Calculated properties

Task: estimate the r2SCAN-D4/SMD//B3LYP-D4 with no outer waters result for the aqueous conversion of [TiO(C4H6O5)(H2O)4]²⁺ (distorted octahedral, singlet, ligand bound by 1 carboxyl O, protonated at alcohol O and carboxyl O ×2) to [Ti(C4H5O5)(OH)(H2O)4]²⁺ (octahedral, singlet, ligand bound by 1 alcohol O, protonated at carboxyl O ×2) (balanced by liquid water; ligand, in any protonation state: L-malate) (remark: not checked against measurements).
Answer: standard-state Gibbs free energy change (25 °C) -28.3 kJ/mol

Q: What does HSE give for Br_Te in cubic ZnTe (μi = μi(pure element) for every species) (remark: not checked against measurements)?
A: The formation energy with the Fermi level at midgap is 0.33 eV, the lowest-formation-energy charge state at midgap is 1 e and the formation energy (charge +1, Fermi level at VBM) is -0.84 eV.

Task: estimate the r2SCAN with HSE06 band edges result for Na_i in ordered Ga0.75Al0.25P (space group P-43m) (ordered alloy) (remark: a lower state may be missing).
Answer: maximum stable charge state, q_max 1 e and lower end of the stable charge-state range 0.00 e

Q: What does RPBE on r2SCAN geometries give for Cu_Si in palladium silicide (Pd2Si) (space group P-62m) (lowest-energy inequivalent site, rich limits bounded by the elemental phases or spontaneous vacancy formation, competing compounds not considered) (remark: not checked against measurements)?
A: The Cu impurity formation energy in the Pd-rich limit, referenced to bulk Cu is -0.55 eV and the Cu impurity formation energy in the Si-rich limit, referenced to bulk Cu is 1.43 eV.

Q: What does PBE0-D3(BJ)//ωB97X-D3(BJ) give for the gas-phase silylation Ir(hfac)(CO)2 + Si2H6 → Ir(SiH3)(CO)2 + SiH3OC(CF3)(CHC(CF3)(O)) (hfac: hexafluoroacetylacetonate) (remark: not checked against measurements)?
A: The TS enthalpy at 298 K relative to separated reactants (singlet pathway, step 1 of 2) is 68.5 kJ/mol.

Task: estimate the ωB97M-V/SMD//B3LYP-D4 result for the transition state in the aqueous oxidation of the Si-Si bond of SiH3-SiH3 (a cluster model of silicon) by H2O2 (1 further explicit water, etchant at 1 mol/L, one-step oxidation; at this point: 2 Si-O bonds form, Si-Si breaks and O-O breaks).
Answer: WBI(Si–Si_leaving) 0.88, IAO charge on the central Si atom 0.55 e, IAO-derived partial atomic charge on the Si being displaced 0.34 e and Si-O Wiberg bond order (forming bond) 0.35

Task: estimate the PBEsol ΔSCF on r2SCAN+rVV10 geometries result for a C atom (bonded to 3 H and C; one of 2 alike) of intact adsorbed acetylacetone (enol) on bare Cu2O (111) substrate (at a coverage of 0.81/nm²) (remark: not checked against measurements; another termination may be more stable; the surface is metastable, as it has a lower form; includes a rearrangement of the slab).
Answer: core-level C 1s binding-energy shift relative to C bonded to 3 H and C in gaseous Hacac, a mean over 2 such atoms -0.62 eV

Task: estimate the RPBE//rev-vdW-DF2 result for the reaction H2O2* → OOH* + H* on Ir(111) precovered with 2.9 CH2CHCH2 per nm² (1.03 nm² cell) (remark: not checked against measurements; an adsorbed state may be short-lived).
Answer: reaction energy for separately adsorbed reactants and products 0.20 eV